DFT results

hydroxylated monoclinic HfO2(001), with 7.6 bridging OH per nm², C atom (bonded to 2 C and N) of intact adsorbed aniline, coverage 0.95 per nm²
functional: HSE06 ΔSCF on r2SCAN+rVV10 geometries
remark: not checked against measurements
core-level C 1s binding-energy shift (relative to C bonded to N and 2 C in gaseous aniline): -0.20 eV

α-cristobalite SiO2(101) with 4.9 single silanols per nm², reaction O-SiH3* + OH → O-SiH2* + H2O (hydrogen abstraction by a radical; following O-H* + SiH3(NiPr2) → O-SiH3* + HNiPr2; the grafted Si is bonded to one O of the surface), 1.63 nm² cell
functional: HSE06-D3(BJ)//r2SCAN+rVV10
computed gap of the thin slab with its surface states (before the step): 7.51 eV
highest occupied level of the slab (before the step, relative to vacuum): -8.85 eV
lowest unoccupied level of the slab (before the step, relative to vacuum): -1.34 eV
computed gap of the thin slab with its surface states (after the step, with any gaseous product gone): 3.11 eV
highest occupied level of the slab (after the step, with any gaseous product gone, relative to vacuum): -5.93 eV
lowest unoccupied level of the slab (after the step, with any gaseous product gone, relative to vacuum): -2.82 eV

MFM capacitor at V = 0 (film: Pca21 Hf0.5Zr0.5O2 (001), both electrodes: RuO2 (100) with O termination), 8 cation planes thick, ordered alloy, rutile RuO2 strained to fit the film, abrupt single-domain model, polarization counted from cubic fluorite, with 1/2 O added and 1/2 H added for each outermost cation at its top interface, polarized toward the top interface
functional: LDA on r2SCAN+rVV10 geometries
remark: not checked against measurements; sensitive to spin
out-of-plane electric field in the film (negative if it opposes the polarization): 0.7 MV/cm

OH-terminated amorphous Ta2O5 (4.7 OH nm⁻²), etch step HF(g) → F (on 1 Ta) + H (on 1 OH) (HF splitting its H-F bond, starting over Ta and O), 1.27 nm² slab model
functional: r2SCAN+rVV10
remark: one patch of a glass that a learned potential made; the surface is metastable, as it has a lower form
change in the cell's outward dipole (with the products adsorbed, from the surface before the step): 0.19 e Å